Calculated properties

OH-terminated α-cristobalite SiO2(101) bearing 4.9 single Si–OH groups per square nanometer, V atom (in Cl3HOV; bonded to O and 3 Cl, and to O of the surface) of the adsorbed product of the step O-H* + VOCl3 → O-VCl3(OH)*, coverage 0.61 per nm²
functional: r2SCAN+rVV10
remark: the product may have lower forms
bond length V-O: 1.68 Å
shortest bond length V-Cl: 2.16 Å
longest bond length V-Cl: 2.50 Å
bond length V-O (to the surface): 1.73 Å
height above the adsorbate-free surface's top heavy atom: 1.5 Å